DFT results

hybrid DFT (HSE06) gives Ti8Sn [I4/mmm] a D(E) averaged from about 0.4 eV below to about 0.4 eV above EF of 0.782 states/eV per atom.
DFT (PBEsol) gives a Sr-for-Ag substitution in alpha′-Ag3In [Pm-3m, no. 221] (1 in 24) a D(E) averaged from about 0.4 eV below to about 0.4 eV above EF of 0.330 states/eV per atom.
DFT (r2SCAN) predicts that a Te-for-Ni substitution in LaNiO3 [R-3c, no. 167] (25% Te) has a D(E) averaged from about 0.4 eV below to about 0.4 eV above EF of 0.007 states/eV per atom, a total magnetization of the cell of 6 μB and a largest local magnetic moment (spin contribution) of 1.680 μB.
hybrid DFT (HSE06) gives In substituting for Ni in FePt2Ni [P4/mmm] (1 in 8) a D(E) averaged from about 0.4 eV below to about 0.4 eV above EF of 0.295 states/eV per atom, a near-EF spin polarization of -39.80 % and a largest local magnetic moment (spin contribution) of 3.731 μB.
DFT (PBEsol) predicts that Eu substituting for Sr (next to 2 Pd and 10 Sn) in Sr2PdSn3 [Fmmm] (25% Eu) has a D(E) averaged from about 0.4 eV below to about 0.4 eV above EF of 0.958 states/eV per atom, a near-EF spin polarization of 53.37 %, a total magnetization of the cell of 6.913 μB and a largest local magnetic moment (spin contribution) of 6.831 μB.
DFT-LDA gives a Be-for-Co substitution in C15 TiCo2 (25% Be) a D(E) averaged from about 0.4 eV below to about 0.4 eV above EF of 0.988 states/eV per atom.
HSE06+D3(BJ) gives Ta9As2Te16 [P1, no. 1] (close pair) a D(E) averaged from about 0.4 eV below to about 0.4 eV above EF of 0.314 states/eV per atom.
HSE06+D3(BJ) gives a neutral missing Mo atom (next to 5 Se and 1 Te) in Ta2Mo2Se7Te [Pm, no. 6] (24-atom cell) a D(E) averaged from about 0.4 eV below to about 0.4 eV above EF of 0.300 states/eV per atom.
DFT (PBEsol) predicts that a Sc-for-Hf substitution (site 1 of 2) in Hf4NbC5 [C2/m, no. 12] (1 in 12) has a D(E) averaged from about 0.4 eV below to about 0.4 eV above EF of 0.220 states/eV per atom.
vdW-DF3-opt1 predicts that a W-for-Hf substitution in HfTi4C5 [R-3m, no. 166] (1 in 4) has a D(E) averaged from about 0.4 eV below to about 0.4 eV above EF of 0.192 states/eV per atom.
r²SCAN+SOC gives Ga substituting for Zn in La2PdZn [P21/m] (1 in 8) a D(E) averaged from about 0.4 eV below to about 0.4 eV above EF of 0.908 states/eV per atom.
HSEsol gives a neutral Sn interstitial in TiTaSn4 [I4/mcm] (24-atom cell) a D(E) averaged from about 0.4 eV below to about 0.4 eV above EF of 0.367 states/eV per atom.